Simulation summary

tetragonal ZnGa2GeN4 [#121]
functional: r2SCAN
calculated density: 6.075 g/cm^3
average nearest-neighbor distance: 1.909 Å
lattice constant a: 4.531 Å
cell length c: 8.880 Å
average distance from the Ga site to its 4 nearest neighbors: 1.951 Å

tetragonal Au2ScBO4 [#82]
functional: r2SCAN
calculated density: 8.694 g/cm^3
average nearest-neighbor distance: 1.768 Å
lattice constant a: 4.804 Å
cell length c: 8.501 Å
average distance from the Au site to its 4 nearest neighbors: 2.393 Å

cubic NbAl7 [#225]
functional: r2SCAN
calculated density: 3.653 g/cm^3
average nearest-neighbor distance: 2.829 Å
lattice constant a: 8.002 Å
average distance from the Nb site to its 12 nearest neighbors: 2.829 Å

monoclinic ordered LiTa1.5Nb1.5O8 [#5]
functional: r2SCAN
calculated density: 6.589 g/cm^3
average nearest-neighbor distance: 1.908 Å
lattice constant a: 9.442 Å
b: 11.58 Å
cell length c: 5.031 Å
lattice parameter β (conventional cell): 90.98 deg

monoclinic ordered Cd0.25Hg0.5Zn0.25Te0.75S0.25 [#8]
functional: r2SCAN
calculated density: 6.636 g/cm^3
average nearest-neighbor distance: 2.605 Å
lattice constant a: 14.80 Å
b: 4.449 Å
cell length c: 7.676 Å
lattice parameter β (conventional cell): 100.2 deg

Y2RuZn [P4/mmm]
functional: r2SCAN
calculated density: 6.738 g/cm^3
average nearest-neighbor distance: 2.985 Å
lattice constant a: 3.468 Å
cell length c: 7.053 Å
average distance from the Zn site to its 14 nearest neighbors: 3.264 Å

tetragonal LaTaO4 [#141]
functional: r2SCAN
calculated density: 6.419 g/cm^3
average nearest-neighbor distance: 1.949 Å
lattice constant a: 7.594 Å
cell length c: 6.888 Å
average distance from the Ta site to its 4 nearest neighbors: 1.849 Å

orthorhombic VW [#65]
functional: r2SCAN
calculated density: 13.35 g/cm^3
average nearest-neighbor distance: 2.631 Å
lattice constant a: 3.083 Å
b: 4.443 Å
cell length c: 4.263 Å
average distance from the V site to its 8 nearest neighbors: 2.667 Å

monoclinic CsBiSeS [#8]
functional: r2SCAN
calculated density: 5.771 g/cm^3
average nearest-neighbor distance: 3.039 Å
lattice constant a: 7.372 Å
b: 12.75 Å
cell length c: 8.676 Å
lattice parameter β (conventional cell): 106.5 deg

cubic TiNbMoCu [#216], -1% biaxial strain in the (001) plane
functional: r2SCAN
calculated density: 8.079 g/cm^3
average nearest-neighbor distance: 2.717 Å
shortest Nb nearest-neighbour distance: 2.717 Å
maximum first-shell bond length around niobium: 2.717 Å
(001) out-of-plane strain: 1.424 %

orthorhombic AgTlSSe [#24]
functional: r2SCAN
calculated density: 6.421 g/cm^3
average nearest-neighbor distance: 2.576 Å
lattice constant a: 5.958 Å
b: 6.120 Å
cell length c: 12.01 Å
average distance from the Tl site to its 4 nearest neighbors: 2.633 Å

Heusler TiCo2Al [Fm-3m], +1.2% biaxial strain in the (001) plane
functional: r2SCAN
calculated density: 6.468 g/cm^3
average nearest-neighbor distance: 2.524 Å
shortest Co nearest-neighbour distance: 2.524 Å
maximum first-shell bond length around cobalt: 2.524 Å
(001) out-of-plane strain: -0.913 %

LiZrNO [P-6m2]
functional: r2SCAN
calculated density: 4.361 g/cm^3
average nearest-neighbor distance: 2.107 Å
lattice constant a: 3.650 Å
cell length c: 4.231 Å
average distance from the Zr site to its 5 nearest neighbors: 2.111 Å

orthorhombic TaWMo2N4 [#38]
functional: r2SCAN
calculated density: 12.36 g/cm^3
average nearest-neighbor distance: 2.174 Å
lattice constant a: 2.865 Å
b: 5.757 Å
cell length c: 9.979 Å
average distance from the N site to its 6 nearest neighbors: 2.195 Å

orthorhombic Fe5Ru [#65]
functional: r2SCAN
calculated density: 8.579 g/cm^3
average nearest-neighbor distance: 2.503 Å
lattice constant a: 4.132 Å
b: 8.593 Å
cell length c: 4.146 Å
average distance from the Ru site to its 8 nearest neighbors: 2.524 Å

orthorhombic Ba2Sb2O7 [#74]
functional: HSE06
calculated density: 6.467 g/cm^3
average nearest-neighbor distance: 2.076 Å
lattice constant a: 7.662 Å
b: 10.60 Å
cell length c: 7.972 Å
average distance from the Ba site to its 8 nearest neighbors: 2.753 Å

trigonal HfSn2SSe5 [#156]
functional: r2SCAN+rVV10
calculated density: 6.121 g/cm^3
average nearest-neighbor distance: 2.670 Å
lattice constant a: 3.773 Å
cell length c: 18.54 Å
average distance from the Hf site to its 6 nearest neighbors: 2.674 Å

Ga5N4Sb [R3m]
functional: r2SCAN
calculated density: 5.969 g/cm^3
average nearest-neighbor distance: 2.024 Å
lattice constant a: 3.173 Å
cell length c: 50.38 Å
average distance from the Sb site to its 4 nearest neighbors: 3.055 Å

Cu2ZnZrS2Te2 [Fmm2], at 4 GPa
functional: r2SCAN
calculated density: 5.795 g/cm^3
average nearest-neighbor distance: 2.386 Å
average distance from the Zr site to its 4 nearest neighbors: 2.601 Å

tetragonal Rb2KWS4 [#121]
functional: r2SCAN
calculated density: 3.508 g/cm^3
average nearest-neighbor distance: 2.611 Å
lattice constant a: 8.003 Å
cell length c: 7.716 Å
average bond length from K to its 4 closest atoms: 3.136 Å
average bond length from Rb to its 4 closest atoms: 3.275 Å

cubic Rb4H3Cl [#221]
functional: r2SCAN
calculated density: 2.543 g/cm^3
average nearest-neighbor distance: 3.143 Å
lattice constant a: 6.285 Å
average bond length from Cl to its 6 closest atoms: 3.143 Å
average bond length from H to its 6 closest atoms: 3.143 Å

orthorhombic Ir6Cd3Al2Ga [#65]
functional: r2SCAN
calculated density: 14.86 g/cm^3
average nearest-neighbor distance: 2.631 Å
lattice constant a: 4.276 Å
b: 12.82 Å
cell length c: 6.583 Å
average bond length from Al to its 8 closest atoms: 2.576 Å

hexagonal Sc3PdGa3Ge2 [#189]
functional: r2SCAN
calculated density: 6.317 g/cm^3
average nearest-neighbor distance: 2.653 Å
lattice constant a: 6.669 Å
cell length c: 4.065 Å
average distance from the Pd site to its 9 nearest neighbors: 2.661 Å

orthorhombic Zr5Cd [#65]
functional: r2SCAN
calculated density: 6.957 g/cm^3
average nearest-neighbor distance: 3.167 Å
lattice constant a: 4.492 Å
b: 13.53 Å
cell length c: 4.467 Å
average distance from the Cd site to its 12 nearest neighbors: 3.171 Å